Calculated properties

1. Ac2NiVO6 (C2/m, #12): r2SCAN meta-GGA density 8.88 g/cm³, cohesive energy 6.33 eV/atom
2. Na2Fe(SO4)2 (C2/c): r2SCAN meta-GGA density 3.12 g/cm³, energy above competing phases 33 meV/atom, cohesive energy 4.46 eV/atom
3. Mg5In (P4/mmm, #123): r2SCAN meta-GGA density 2.92 g/cm³, energy above competing phases 7 meV/atom, cohesive energy 1.89 eV/atom, states at Fermi level 0.39 per eV per atom
4. NdMg2Si2 (P4/mmm, #123): r2SCAN meta-GGA density 3.95 g/cm³, energy above competing phases -6 meV/atom, states at Fermi level 0.28 per eV per atom
5. K3Mn2F9 (R3m, #160): r²SCAN+U density 3.02 g/cm³, energy above competing phases 95 meV/atom
6. NBr3Cl2 (R3m, #160): r²SCAN+D3 density 3.38 g/cm³
7. K5SbTe (P4/mmm, #123): DFT (PBE) density 2.49 g/cm³, energy above competing phases 27 meV/atom, cohesive energy 2.01 eV/atom
8. Na2GeVO5 (P4/nmm, #129): r²SCAN+U density 3.70 g/cm³, energy above competing phases -1 meV/atom
9. rock-salt CsH (Fm-3m): r2SCAN meta-GGA density 3.43 g/cm³, energy above competing phases -70 meV/atom, cohesive energy 1.77 eV/atom [experiment: density 3.42 g/cm³ (rock salt, direct determination), cohesive energy 82 kcal/mol (atomization energy per formula unit)]
10. MnCr2O8 (P-1, #2): r²SCAN+U density 3.19 g/cm³, energy above competing phases 52 meV/atom
11. BaLa2S6 (Pmn2_1, #31): r²SCAN+rVV10 density 4.46 g/cm³, energy above competing phases 35 meV/atom, cohesive energy 5.22 eV/atom
12. ScCrWO6 (P4_2nm, #102): r2SCAN meta-GGA density 6.31 g/cm³, cohesive energy 6.40 eV/atom
13. RhSn4 (P2_1/m, #11): r2SCAN meta-GGA density 7.87 g/cm³, energy above competing phases 80 meV/atom, cohesive energy 3.86 eV/atom, states at Fermi level 0.53 per eV per atom
14. NiAs-type ScTe (P6_3/mmc, #194): r2SCAN meta-GGA density 5.58 g/cm³, cohesive energy 4.49 eV/atom, states at Fermi level 0.69 per eV per atom [experiment: density 5.65 g/cm³ (hexagonal, 298 K)]
15. LiBH4 (I-4, #82): r2SCAN meta-GGA density 0.72 g/cm³, energy above competing phases 24 meV/atom, cohesive energy 3.20 eV/atom [experiment: LiBH4 (Pnma): density 0.666 g/cm³]
16. Rb2AgAuBr6 (C2/m, #12): r²SCAN+rVV10 density 5.20 g/cm³, energy above competing phases 18 meV/atom, cohesive energy 2.75 eV/atom, states at Fermi level 0.21 per eV per atom
17. RhTeCl (P3m1, #156): r²SCAN+rVV10 density 6.31 g/cm³, energy above competing phases -35 meV/atom, cohesive energy 3.91 eV/atom
18. NdAlO2S (Pmmn, #59): DFT (PBE) density 4.67 g/cm³, energy above competing phases 164 meV/atom
19. CaV2O4 (I4_1/a, #88): r2SCAN meta-GGA density 4.29 g/cm³, cohesive energy 6.06 eV/atom
20. Fe3Ga2Ge (P6/mmm, #191): r2SCAN meta-GGA density 7.15 g/cm³, cohesive energy 4.02 eV/atom, states at Fermi level 0.407 per eV per atom
21. Cu2Sb-type MnZnSb (P4/nmm): r2SCAN meta-GGA density 7.05 g/cm³, energy above competing phases 42 meV/atom, states at Fermi level 0.40 per eV per atom [experiment: density 7.11 g/cm³ (ZrSiSe type, refined occupancies Mn 0.889, Zn 0.942, X-ray diffraction)]
22. CaNi(SeO3)2 (C2/c, #15): r²SCAN+U density 3.96 g/cm³, energy above competing phases 7 meV/atom
23. ScReMn (Imma, #74): r2SCAN meta-GGA density 9.71 g/cm³, energy above competing phases 32 meV/atom, cohesive energy 5.18 eV/atom, states at Fermi level 0.77 per eV per atom
24. α-NaFeO2: DFT (PBE) density 4.24 g/cm³, energy above competing phases 148 meV/atom, cohesive energy 4.44 eV/atom [experiment: NaFeO2 (phase not stated): density 4.05 g/cm³]
25. LiBC (P63/mmc): r2SCAN meta-GGA density 2.17 g/cm³, energy above competing phases -87 meV/atom, cohesive energy 5.58 eV/atom
26. BaPr2MnS5 (I4/mcm, #140): DFT (PBE) density 4.85 g/cm³, energy above competing phases 7 meV/atom
27. Ba3BiGaO3 (P6_3/m, #176): r2SCAN meta-GGA density 6.11 g/cm³, cohesive energy 4.62 eV/atom
28. Li3Co3Te2O12 (P-1, #2): r²SCAN+U density 5.50 g/cm³, energy above competing phases 25 meV/atom
29. Cs2LiLuI6 (Fm-3m, #225): r2SCAN meta-GGA density 4.73 g/cm³, energy above competing phases 10 meV/atom, cohesive energy 3.12 eV/atom
30. witherite (BaCO3) (Pnma, #62): r2SCAN meta-GGA density 4.29 g/cm³, energy above competing phases -391 meV/atom, cohesive energy 6.09 eV/atom [experiment: density 4.275 g/cm³ (witherite, given as specific gravity)]
31. LiCrF4 (P2_1/c, #14): DFT (PBE) density 3.36 g/cm³, energy above competing phases 7 meV/atom, cohesive energy 4.49 eV/atom
32. TaRhP (Pnma, #62): r2SCAN meta-GGA density 12.40 g/cm³, energy above competing phases 35 meV/atom, states at Fermi level 0.56 per eV per atom